DFT results

formula & case & method & remark & quadrupole coupling constant C_Q of ¹¹⁵In [MHz] \\
\hline
amorphous mixed oxide of indium, gallium and zinc in the atomic proportions 3:2:1 & In atom (bonded to 6 O; 2.92 Å from the defect) at interstitial H (charge -1; as H on metal; nearest metals Ga at 1.7 Å, Zn at 1.7 Å, Ga at 2.4 Å, In at 2.9 Å and In at 2.9 Å) & LAK on r2SCAN geometries & such values missed their lab check, which had only other elements; a learned potential made the glass; usually not the lowest form at this charge & 189 \\
amorphous In-Zn-O with In:Zn = 2:1 & In atom (bonded to 6 O; 2.95 Å from the defect) at interstitial H (charge -1; as a hydroxyl; nearest metals In at 2.4 Å, In at 2.5 Å, In at 2.6 Å, Zn at 2.6 Å and In at 2.9 Å) & LAK on r2SCAN geometries & such values missed their lab check, which had only other elements; a learned potential made the glass; the structure isn't a minimum in HSE06; it may ionize in a larger cell; metals trap two of the electrons, and in HSE06 such forms are almost never as stable as charge +1; includes a lasting rearrangement of the glass & 159 \\